Task: estimate the r2SCAN result for Ru at the Σ9 symmetric tilt grain boundary with [1-10] tilt axis and (221) habit plane in fcc Rh (substituting for Rh 2.4 Å from the boundary plane, one solute atom per 0.87 nm²) (remark: this method missed its lab check).
Answer: segregation energy from substitutional solution in bulk rhodium (negative when the solute is bound) 0.09 eV